First-principles data

compound  symmetry  system  functional  result
FeAl12  #204  -  r2SCAN meta-GGA  lattice constant a 7.398 Å; density 3.113 g/cc; mean distance to the closest neighbouring atom 2.642 Å
SnGeO2  #7  -0.5% biaxial strain in the (010) plane  r2SCAN+rVV10  lattice constant a 4.869 Å; cell parameter along the b axis 5.471 Å; c-axis length 5.132 Å; density 5.428 g/cc; mean distance to the closest neighbouring atom 1.960 Å; shortest Ge–neighbor distance in the first coordination shell 1.885 Å
Mg6RhPt5  Cmmm  -1.5% uniaxial strain along [010]  r2SCAN meta-GGA  lattice constant a 4.303 Å; cell parameter along the b axis 12.79 Å; c-axis length 6.628 Å; density 11.14 g/cc; mean distance to the closest neighbouring atom 2.689 Å; shortest Mg–neighbor distance in the first coordination shell 2.680 Å
Mo2VS4Se2  #156  -  rev-vdW-DF2  lattice constant a 3.207 Å; c-axis length 19.25 Å; density 5.125 g/cc; mean distance to the closest neighbouring atom 2.434 Å